Nb3S6Y [Cm, No. 8], temperature: 300
functional: r2SCAN
free path beyond which half of the heat is carried at 300 K by the Boltzmann equation in r2SCAN: 71.5 nm